DFT results

Crystal  Space group  System  Method  Remark  Result
monoclinic HfO2  P21/c  N on O's site next to Ti on Hf's site  PBE0  -  binding energy Eb for N(O)•• + Ti(Hf)× ⇌ (N(O)-Ti(Hf))•• (positive = bound) 0.74 eV; binding energy Eb for N(O)′ + Ti(Hf)× ⇌ (N(O)-Ti(Hf))′ (positive = bound) 0.17 eV; binding energy Eb for N(O)′ + Ti(Hf)′ ⇌ (N(O)-Ti(Hf))′′ (positive = bound) -0.35 eV; binding energy Eb for N(O)′ + Ti(Hf)′′ ⇌ (N(O)-Ti(Hf))′′′ (positive = bound) -0.64 eV
4H-SiC  -  Al(Si)–C(i) center  r2SCAN  -  binding energy Eb for Al(Si)′ + C(i)•• ⇌ (Al(Si)-C(i))• (positive = bound) 1.33 eV; binding energy Eb for Al(Si)′ + C(i)• ⇌ (Al(Si)-C(i))× (positive = bound) 0.80 eV; binding energy Eb for Al(Si)′ + C(i)× ⇌ (Al(Si)-C(i))′ (positive = bound) 0.29 eV; binding energy Eb for Al(Si)′ + C(i)′ ⇌ (Al(Si)-C(i))′′ (positive = bound) -0.19 eV
monoclinic ZrO2  P21/c  Si on Zr's site next to a vacancy of Zr  r2SCAN  Si_Zr–v_Zr(-4) may not be converged; v_Zr can rearrange into a lower defect  binding energy Eb for Si(Zr)× + V(Zr)′′′′ ⇌ (Si(Zr)-V(Zr))′′′′ (positive = bound) 2.08 eV
cubic AlAs  -  O(As)–Te(As) center  HSE06  -  binding energy Eb for O(As)• + Te(As)• ⇌ (O(As)-Te(As))•• (positive = bound) -0.19 eV
α-GaN  -  Be(Ga)–Zn(Ga) center  HSE06  the host may rearrange around Be_Ga–Zn_Ga(+1)  binding energy Eb for Be(Ga)× + Zn(Ga)× + h⁺ ⇌ (Be(Ga)-Zn(Ga))• (positive = bound) 0.86 eV
wurtzite AlN  -  Be(Al)–Y(Al) center  HSE06  the host may rearrange around Be_Al–Y_Al(+1)  binding energy Eb for Fermi energy at the valence band edge (positive = bound) 0.49 eV
h-BN  P63/mmc, #194  B(N)–Mg(B) center  r2SCAN  B_N(+1) may not be converged  binding energy Eb for B(N)• + Mg(B)• ⇌ (B(N)-Mg(B))•• (positive = bound) 6.07 eV
monoclinic Ga2O3  -  Al(Ga)–Zn(Ga) center  PBE0  -  binding energy Eb for Al(Ga)× + Zn(Ga)• ⇌ (Al(Ga)-Zn(Ga))• (positive = bound) 0.03 eV; binding energy Eb for Al(Ga)× + Zn(Ga)× ⇌ (Al(Ga)-Zn(Ga))× (positive = bound) 0.00 eV; binding energy Eb for Al(Ga)× + Zn(Ga)′ ⇌ (Al(Ga)-Zn(Ga))′ (positive = bound) 0.03 eV
ZB GaAs  -  V(As)–H(i) center  HSE06  v_As–H_i(-2) can rearrange into a lower defect; v_As–H_i can rearrange into a lower defect; v_As can rearrange into a lower defect  binding energy Eb for Fermi energy at the conduction band edge (positive = bound) 1.47 eV
HfZrO4  Pc, #7  Sr(Hf)–V(O) center, chemically ordered alloy  PBE0  the host may rearrange around Sr_Hf–v_O(+2)  binding energy Eb for Sr(Hf)× + V(O)•• ⇌ (Sr(Hf)-V(O))•• (positive = bound) 1.09 eV
zinc-blende ZnSe  F-43m, #216  Li(Zn)–V(Zn) center  HSE06  Li_Zn–v_Zn can rearrange into a lower defect  binding energy Eb for Fermi energy at mid-gap (positive = bound) -0.71 eV; binding energy Eb for Fermi energy at the conduction band edge (positive = bound) -0.85 eV; binding energy Eb for neutral defects (positive = bound) 0.70 eV
beta-Si3N4  P63/m  C on Si's site next to a vacancy of Si  HSE06  C_Si–v_Si(+2) can rearrange into a lower defect; the host may rearrange around C_Si–v_Si(+2); C_Si–v_Si can rearrange into a lower defect; v_Si can rearrange into a lower defect  binding energy Eb for C(Si)• + V(Si)× + h⁺ ⇌ (C(Si)-V(Si))•• (positive = bound) 2.90 eV
alpha-quartz SiO2  -  V(O)–V(Si) center  r2SCAN  v_O–v_Si(-2) may not be converged; the host may rearrange around v_Si(-2)  binding energy Eb for V(O)× + V(Si)′′ ⇌ (V(O)-V(Si))′′ (positive = bound) 5.87 eV
InGaZnO4  P2/m  N on O's site next to a vacancy of Ga, an ordered alloy  r2SCAN  the host may rearrange around N_O–v_Ga(+4); N_O–v_Ga(+4) may not be converged; N_O(+4) may not be converged; the host may rearrange around v_Ga(0); v_Ga can rearrange into a lower defect  binding energy Eb for N(O)•••• + V(Ga)× ⇌ (N(O)-V(Ga))•••• (positive = bound) 5.82 eV
argutite (GeO2)  -  As(Ge)–F(O) center  HSE06  -  binding energy Eb for Fermi energy at the valence band edge (positive = bound) -0.55 eV; binding energy Eb for Fermi energy at mid-gap (positive = bound) -0.55 eV; binding energy Eb for Fermi energy at the conduction band edge (positive = bound) 1.25 eV; binding energy Eb for neutral defects (positive = bound) 1.51 eV
hexagonal La2O3  -  F(O)–Sr(La) center  HSE06  the host may rearrange around Sr_La(+1)  binding energy Eb for Fermi level at the host's own trapped hole's level (positive = bound) -0.02 eV
bixbyite In2O3  -  Mg(In)–Ti(In) center  r2SCAN  -  binding energy Eb for Mg(In)× + Ti(In)• ⇌ (Mg(In)-Ti(In))• (positive = bound) 0.16 eV; binding energy Eb for Mg(In)′ + Ti(In)• ⇌ (Mg(In)-Ti(In))× (positive = bound) 0.43 eV
wurtzite ZnO  -  Ag(Zn)–Al(Zn) center  r2SCAN  -  binding energy Eb for Ag(Zn)× + Al(Zn)• ⇌ (Ag(Zn)-Al(Zn))• (positive = bound) 0.21 eV; binding energy Eb for Ag(Zn)′ + Al(Zn)• ⇌ (Ag(Zn)-Al(Zn))× (positive = bound) 0.59 eV
corundum (Al2O3)  -  N(O)–Zn(Al) center  HSE06  the host may rearrange around N_O–Zn_Al(+3)  binding energy Eb for N(O)••• + Zn(Al)× ⇌ (N(O)-Zn(Al))••• (positive = bound) 2.08 eV
MgO  Fm-3m  B on Mg's site next to N on O's site  HSE06  B_Mg–N_O(+4) has rearranged away from the named sites; B_Mg–N_O(+4) may not be converged; N_O(+4) may not be converged  binding energy Eb for Fermi energy at the valence band edge (positive = bound) 3.20 eV